How well do first-principles methods describe LaRhP (I41md)?

Lattice constant a
- calculated, DFT (PBEsol): 4.1 Å
- calculated, DFT (r2SCAN): 4.144 Å
- expt.: 4.185 Å